Simulation summary

RPBE predicts that interstitial Al in Ru2Al3 (space group I4/mmm) (remark: not checked against measurements; uses lower magnetic states in which it wasn't relaxed) has an E_f,eff (300 °C, stoichiometric composition) of 4.82 eV.
DD-RSH-CAM predicts that W on Ge's site in α-GeTe (space group R3m) has a distance between W and its nearest neighbor Te in the +1 charge state of 2.80 Å, a Δr(W) from the lattice site, q = +1 of 0.28 Å, a distance between W and its nearest neighbor Te in the 0 charge state of 2.82 Å and a Δr(W) from the lattice site, q = 0 of 0.25 Å.
r²SCAN+rVV10 gives a pseudomorphic Ir film on Hf(0001) (remark: this method missed its lab check on wetting; the slab's magnetism may be an artefact) a ΔEf (ML 1) per atom vs. unstrained bulk metal, negative for wetting of -0.42 eV, an energy change per atom on transferring metal from its unstrained bulk to monolayer 2 of 1.84 eV, an energy change per atom on transferring metal from its unstrained bulk to monolayer 3 of 0.67 eV, an energy per unit area to cover the bare substrate with one monolayer taken from the bulk metal of -0.77 J/m2, a binding energy per atom of the first monolayer relative to free atoms (positive = bound) of 8.00 eV and an overlayer-to-subsurface energy difference per atom, E_sub − E_surf, for the first ML capped by one substrate layer of -0.45 eV.
r²SCAN+rVV10 predicts that a tetragonal BaTiO₃(001) film (space group P4mm) between two short-circuited RuO₂-terminated SrRuO₃(001) electrodes (17 cation planes thick, ending in BaO, at -1% biaxial strain, cubic perovskite SrRuO3 strained to fit the film, abrupt single-domain model) (remark: not checked against measurements; a band edge is near the Fermi level in r2SCAN+rVV10, so carriers may spill into the film) has an out-of-plane zero-field polarization of the structure at the film center of 28.0 μC cm⁻².